Simulation summary

| compound | space group | functional | remark | result |
|---|---|---|---|---|
| Sr6PbO8 | Fm-3m | DFT-r2SCAN | - | mean Bader basin volume (Sr) 17.4 Å³; mean Bader basin volume (Pb) 14.5 Å³; mean Bader basin volume (O) 17.9 Å³ |
| PaIBr6 | C2/m | r²SCAN+rVV10 | - | field gradient Vzz (Pa) 26.9 ×10²¹ V/m²; field gradient's asymmetry (Pa) 0.02; field gradient Vzz (I) 187 ×10²¹ V/m²; field gradient's asymmetry (I) 0.01; quadrupole coupling size (I) 3104 MHz; highest NQR line (I) 931 MHz |
| Ga2In2Ag5 | C2/m | DFT-r2SCAN | - | unscreened plasma energy of free electrons 6.59 eV; least unscreened plasma energy over polarisations 6.16 eV; lowest plasmon 10.13 eV; plasmonic quality −ε1/ε2 at 633 nm 0.73; sunlight absorbed by an opaque piece 24 %; daylight through a 10 nm film 18 % |
| InSc2Se4 | Cmcm | DFT-HSE06 | - | theoretical band gap with spin-orbit coupling 0.00 eV |
| C8H8CdN6S2 | P21/c | r²SCAN+rVV10 | - | elastic constant (C11) 35.7 GPa; elastic constant (C12) 9.6 GPa; elastic constant (C13) 9.6 GPa; elastic constant (C22) 27.1 GPa; elastic constant (C23) 11.8 GPa; elastic constant (C33) 22.4 GPa |
| MgRuRhSb | F-43m | DFT-r2SCAN | - | reflectance (450 nm) 40 %; reflectance (550 nm) 52 %; reflectance (633 nm) 51 %; reflectance (650 nm) 51 % |
| Ag2GeTe2S | Cmc21 | r²SCAN+rVV10 | - | elastic constant (C44) 9.6 GPa; elastic constant (C55) 14.3 GPa; elastic constant (C66) 11.8 GPa |
| Au2Pd4Ni | Cmmm | DFT-r2SCAN | - | states at the Fermi level 0.60 per eV per atom |
| Zn2AuIr | P4/mmm | DFT-r2SCAN | - | mean Bader basin volume (Ir) 18.6 Å³; mean Bader basin volume (Au) 18.1 Å³; mean Bader basin volume (Zn) 10.4 Å³ |
| Ga2Pd4MgSc | P4/mmm | DFT-r2SCAN | - | energy of formation -0.79 eV per atom |
| C17H13IN2O2Pd | P-1 | r²SCAN+rVV10 | - | mean Bader charge (N) -1.29 e; mean Bader charge (H) 0.13 e; mean Bader charge (Pd) 0.48 e; mean Bader charge (C) 0.19 e; mean Bader charge (O) -1.21 e; mean Bader charge (I) -0.41 e |
| LiPr2RhO6 | P21/c | DFT-HSE06 | 4f levels left out | theoretical band gap 1.20 eV |
| Pu3RbCs4O12 | I4/mmm | r²SCAN shifted to the HSE06 gap | - | refractive index at long wavelengths 2.18; electronic permittivity 4.74; refractive index at 589 nm 2.57; birefringence at long wavelengths 0.133; birefringence at 589 nm 0.599; onset of direct absorption at 1 per μm 2.21 eV |
| UCuNaSe3 | Cmcm | r²SCAN shifted to the HSE06 gap | - | refractive index at 589 nm (along a) 2.84; refractive index at 589 nm (along b) 2.45; refractive index at 589 nm (along c) 2.98 |
| C12H22N6O10 | P-1 | r²SCAN+rVV10 | - | mean electron mass 22.00 electron masses |
| SnAg2Te3 | Cmc21 | r²SCAN with spin–orbit coupling | - | valence spin splitting 80 meV; valence spin splitting coefficient α 2.8 eV Å; conduction spin splitting 31 meV; conduction spin splitting coefficient α 1.6 eV Å |